First-principles data

We ran rVV10 on Ti5VNiPd in Pmm2 (+4.5% biaxial strain in the (100) plane, other dimensions held) and found that its computed band gap is 0.0 eV.
When CsZnCuSe2 in No. 67 is calculated with PET-OMat-S (machine-learned potential) (remark: without LO-TO splitting), the top zone-centre optical mode is 297 cm-1.
When MnPtNi4 in No. 65 (ε_[100] = -1.5%, uniaxial) is calculated with r2SCAN+rVV10, the computed band gap is 0.0 eV.
When Cu2CaGeTe4 in I-42m (-2.4% biaxial strain in the (100) plane, other dimensions held) is calculated with DFT-r2SCAN, the E(ε) − E(0) is 10.51 meV/atom and the mean in-plane stress σ_∥ (positive = tensile) is -2.420 GPa.
When LaHgHfBi3 in P21/m is calculated with MACE-MPA-0 (machine-learned potential), the cell volume per atom is 30 Å³ per atom.
We ran DFT-r2SCAN on HfHgCu4 in No. 216 (remark: without LO-TO splitting) and found that its top zone-centre optical mode is 323 cm-1.
When HgZn7S4Se4 in P3m1 is calculated with Stillinger-Weber (force field), the bulk modulus is 77 GPa.
When Hf3TiP4 in No. 156 (external pressure of 5 GPa) is calculated with r2SCAN+SOC, the density of states within about 0.2 eV of the Fermi energy is 0.268 states/eV per atom.